DFT results

## 47% GaAs-alloyed InAs:Zn (N_Zn = 10^18.6 cm⁻³, T_growth = 700 °C, anion share = 0.8)
HSE (33% exact exchange) defect and phase energies with PBEsol corrections in mass action results
decimal logarithm of the solubility in atoms per cubic centimetre: 19.42
supersaturation Δμ: -0.320 eV

## CuAlS2, doped with 10^20.2 cm⁻³ Zn, grown at 950 °C with anion share 1 and copper share 1
Our DFT code (r²SCAN) results
decimal logarithm of the solubility in atoms per cubic centimetre: 21.20
supersaturation Δμ: -0.262 eV

## MoTe2, doped with 10^20.7 cm⁻³ Nb, grown at 425 °C with anion share 0.3 and 10^0 bar of hydrogen, annealed at 425 °C
VASP (PBEsol) results
remark: a lower limit
decimal logarithm of the solubility in atoms per cubic centimetre: 21.50

## magnesium-doped CuGaO2 with a dopant concentration of 10^18.5 cm⁻³, grown at 1100 °C with anion and copper shares of 1 and 1 respectively
Our DFT code (r²SCAN) results
decimal logarithm of the solubility in atoms per cubic centimetre: 21.49